Calculated properties

Compound & Functional & Remark & Zero-frequency dielectric constant \\
\hline
amorphous silicon boron oxynitride (B/(Si+B) = 0.35, N/(N+O) = 0.54) & r²SCAN & a learned potential made the glass & 5.72 \\
amorphous Ge41As26Se20Te13 & r²SCAN & a learned potential made the glass & 19.5 \\
amorphous Si91C9 at 2.246 g/cm³ & r²SCAN & a learned potential made the glass & 16.5 \\
a-TiO$_{2}$–Ta$_{2}$O$_{5}$–HfO$_{2}$–ZrO$_{2}$ (79.6 mol% TiO$_{2}$, 4.7 mol% Ta$_{2}$O$_{5}$, 8.4 mol% HfO$_{2}$, 7.3 mol% ZrO$_{2}$) & r²SCAN & a learned potential made the glass & 27.6 \\
amorphous hafnium yttrium oxynitride (Y/(Hf+Y) = 0.3, N/(N+O) = 0.4) & r²SCAN & a learned potential made the glass & 23.5 \\
amorphous C41Si39N13O7 at 2.547 g/cm³ & r²SCAN & a learned potential made the glass & 10.8 \\
amorphous Si$_{0.71}$Al$_{0.17}$Na$_{0.12}$O$_{1.73}$ & r²SCAN & a learned potential made the glass & 4.85 \\
amorphous Al$_{0.49}$Hf$_{0.39}$La$_{0.12}$O$_{1.7}$ & r²SCAN & a learned potential made the glass & 15.5 \\
amorphous La$_{0.58}$Ti$_{0.31}$Nb$_{0.11}$O$_{1.76}$ & r²SCAN & a learned potential made the glass & 22.6 \\
amorphous silicon boron oxynitride (B/(Si+B) = 0.38, N/(N+O) = 0.42) & r²SCAN & a learned potential made the glass & 4.70 \\
amorphous Al$_{0.61}$Sr$_{0.17}$La$_{0.14}$Nb$_{0.08}$O$_{1.5}$ & r²SCAN & a learned potential made the glass & 10.7 \\
amorphous In$_{0.81}$Zn$_{0.12}$Al$_{0.07}$O$_{1.44}$ & r²SCAN & a learned potential made the glass & 15.6 \\
amorphous Sn$_{0.7}$Si$_{0.3}$O$_2$ & r²SCAN & a learned potential made the glass & 12.0 \\
amorphous Zn$_{0.46}$In$_{0.26}$Zr$_{0.15}$Ga$_{0.13}$O$_{1.34}$ & r²SCAN & a learned potential made the glass & 16.7 \\
amorphous silicon-boron-nitrogen-hydrogen (28 at.% Si, 46 at.% B, 6 at.% N and 20 at.% H, 1.614 g/cc) & r²SCAN & a learned potential made the glass & 8.75 \\
amorphous Zr$_{0.62}$Ti$_{0.38}$O$_2$ & r²SCAN & a learned potential made the glass & 25.1 \\